DFT-LDA run on HfCuSi2, (100) film, about 7 Å thick, with Au for the outermost Cu finished: work function = 4.9 eV
r²SCAN run on CuCdAlS3(010) (Cm, monoclinic), thickness t = 3.8 Å finished: theoretical band gap = 2.1 eV
r2SCAN+rVV10 run on HfNiAl5 (P4/mmm), Ti substituting for Hf, 1 in 4 finished: substitution energy = 0.1 eV
SCAN+rVV10 run on Y3Rh2PdIn3 (P-62m), (10-10) surface, 19.4 Å film finished: theoretical band gap = 0.0 eV
SevenNet-l3i5 (machine-learned potential) run on monoclinic ZrO2 (P21/c, monoclinic) finished: formation energy = -3.3 eV/atom [measured: formation enthalpy -1097.5 kJ/mol (baddeleyite, 298.15 K)]
HSE run on LiScC2O6 (R-3), Ge substituting for C, 1 in 8 finished: lattice constant a = 4.803 Å, lattice constant c = 15.48 Å, mean distance from the doped site to its 3 nearest neighbours = 1.681 Å, change in volume per atom = 3.371 %
SG4 run on HfRhP (P31m), neutral P vacancy (next to 3 Hf and 6 Rh), 27-atom cell finished: density of states within about 0.4 eV of the Fermi level = 0.477 states/eV per atom
r2SCAN+rVV10 run on Ti5Co3 (P4/mmm, tetragonal), Pd replacing Co (13-fold site), sublattice concentration 1/12 (remark: doubtful: it includes the strain energy of another functional's geometry) finished: substitution energy = -0.1 eV
r²SCAN run on BaTa2Se5S (Cm) finished: formation energy = -1.1 eV/atom
HSE run on Pd8SnSb2(110) (C2/m, monoclinic), thickness t = 7.8 Å finished: density of states within about 0.2 eV of the Fermi level = 0.411 states/eV per atom
TASK run on moncheite (PtTe2) finished: density of states within about 0.4 eV of the Fermi level = 0.338 states/eV per atom
HSE06+BSE run on ZrS2(100) (P21/m, monoclinic), thickness t = 4.8 Å finished: binding energy of the lowest direct exciton = 0.773 eV
GGA-PBEsol run on hollandite-type KCr4O8 finished: density of states within about 0.4 eV of the Fermi level = 0.346 states/eV per atom, spin polarisation near the Fermi level = 99.31 %, largest spin moment on one atom = 1.964 μB
HSE run on CuNiO2(100) (C2/m, monoclinic), thickness t = 9.7 Å (remark: doubtful: this k-mesh is coarse for a metal) finished: ionization potential = 6.0 eV
r2SCAN+D3(BJ) run on MgS2O7 (P-1, triclinic) (remark: doubtful: the cell isn't fully relaxed) finished: theoretical widest gap near the Fermi level = 6.705 eV, theoretical gap between filled and empty levels = 6.705 eV
r²SCAN run on RuCo2Al3 (P4/mmm), neutral Ru vacancy, 24-atom cell, from the pure elements finished: formation energy = 1.4 eV
r2SCAN+D3(BJ)-ATM run on Zr2N2Se (P63/mmc, hexagonal), Ge replacing N, sublattice concentration 1/16 finished: substitution energy = 6.8 eV
HSE run on Sc3Ru2Ni (P4/mmm, tetragonal), Mn replacing Ni, sublattice concentration 1/4 finished: density of states within about 0.4 eV of the Fermi level = 0.365 states/eV per atom, spin polarisation near the Fermi level = -4.18 %, net spin moment of the cell = 3.782 μB, largest spin moment on one atom = 4.148 μB
r²SCAN run on Sn2Si4CGe5 (R3, rhombohedral) finished: volume = 21 Å³/atom
DFT-LDA run on Pt5Au4(110) (I4/mmm, tetragonal), thickness t = 12.0 Å finished: density of states within about 0.2 eV of the Fermi level = 1.024 states/eV per atom
HSE run on beta-Y2Si2O7 (C2/m, monoclinic), Cr replacing Si, Cr doping level: 16.7% finished: lattice constant a = 6.862 Å, lattice constant b = 9.032 Å, lattice constant c = 4.784 Å, mean distance from the doped site to its 4 nearest neighbours = 1.751 Å, change in volume per atom = 1.366 %
DFT-LDA run on As2Se3 (P-3m1, trigonal), free-standing 2D crystal, number of layers: 3 finished: electron affinity = 4.9 eV
r2SCAN+D3(BJ) run on Cs2LiAgBr4 (P4mm, tetragonal) finished: volume = 34 Å³/atom
BEEF-vdW run on Pt2CuAl (P4/mmm, tetragonal) finished: density of states within about 0.4 eV of the Fermi level = 0.218 states/eV per atom
r2SCAN-L run on CaAgZn4 (F-43m), neutral Ca-on-Ag antisite, 24-atom cell finished: density of states within about 0.4 eV of the Fermi level = 0.368 states/eV per atom
HSE run on BiIn2GaS6(010) (P21/m, monoclinic), thickness t = 3.8 Å finished: electron affinity = 3.7 eV
BEEF-vdW run on Ti5Si4 (P41212, tetragonal), Hf replacing Ti (14-fold site), sublattice concentration 1/20 (remark: doubtful: it includes the strain energy of another functional's geometry) finished: substitution energy = 0.5 eV
r2SCAN+SOC run on Zr4C2TeSe (P-6m2, hexagonal) (remark: doubtful: it includes the strain energy of another functional's geometry) finished: formation energy = -1.3 eV/atom
MACE-MPA-0 (machine-learned potential) run on CsCdTlCl6 (P312, trigonal) finished: volume = 37 Å³/atom
PET-OMat-S (machine-learned potential) run on K2Mg2Si2O7 (P-31m, trigonal), neutral vacant Si site, 39-atom simulation cell, with respect to the elemental phases finished: formation energy = 13.7 eV
GGA-PBEsol run on V2Fe5Pt (C222, orthorhombic) (remark: doubtful) finished: magnetic moment = 1.0 μB/atom
HSE run on Fe6Co, film, in (11-20) orientation,, parent-cubic {321} orientation, thickness of about 10 Å, with replacement of the outermost iron by ruthenium finished: theoretical band gap = 0.0 eV